First-principles data

In-Ga-O in the amorphous phase (In:Ga at. ratio 2:1), In atom (bonded to 5 O; to 6 O without the defect; 3.12 Å from the defect) at two interstitial H from a split H2 (charge 0; as one H on metal and a hydroxyl; the metals nearest to either H are In at 1.7 Å, Ga at 2.5 Å, In at 2.7 Å, In at 2.8 Å and In at 3.0 Å) | r²SCAN (remark: not checked against measurements; a learned potential made the glass; with the core hole its sign may differ) | ΔE$_B$(In 1s, initial state) with respect to the pristine-film In average 0.43 eV | defect-induced initial-state shift in the In 1s binding energy of the same atom -0.02 eV
amorphous-phase In$_2$O$_3$, In atom (bonded to 4 O; to 5 O without the defect; 2.49 Å from the defect) at an O vacancy (charge 0; the missing O was bonded to 3 In; nearest metals In at 1.9 Å, In at 2.0 Å, In at 2.3 Å, In at 2.5 Å and In at 3.4 Å) | r²SCAN (remark: not checked against measurements; a learned potential made the glass; it may ionize in a larger cell; includes a lasting rearrangement of the glass; with the core hole its sign may differ) | ΔE$_B$(In 1s, initial state) with respect to the pristine-film In average 0.17 eV | defect-induced initial-state shift in the In 1s binding energy of the same atom 0.38 eV
amorphous-phase InGaZnO$_4$, In atom (bonded to 6 O; 3.50 Å from the defect) at an O vacancy (charge +2; the missing O was bonded to 2 In and 2 Ga; nearest metals In at 2.2 Å, Ga at 2.3 Å, Ga at 2.4 Å, In at 2.7 Å and Ga at 3.3 Å) | r²SCAN (remark: not checked against measurements; a learned potential made the glass; without the cell's charged background, about 0.2 eV higher per unit of positive charge; with the core hole its sign may differ) | ΔE$_B$(In 1s, initial state) with respect to the pristine-film In average -0.02 eV | defect-induced initial-state shift in the In 1s binding energy of the same atom 0.02 eV
amorphous In-Ga-Zn-O (In:Ga:Zn = 2:1:3), In atom (bonded to 6 O; to 5 O without the defect; 3.88 Å from the defect) at interstitial H (charge -1; as H on metal; nearest metals Zn at 1.7 Å, Zn at 1.7 Å, Zn at 2.5 Å, Zn at 2.7 Å and In at 3.0 Å) | r²SCAN (remark: not checked against measurements; a learned potential made the glass; usually not the lowest form at this charge; includes a lasting rearrangement of the glass; without the cell's charged background, about 0.2 eV higher per unit of positive charge; with the core hole its sign may differ) | ΔE$_B$(In 1s, initial state) with respect to the pristine-film In average -0.56 eV | defect-induced initial-state shift in the In 1s binding energy of the same atom -0.72 eV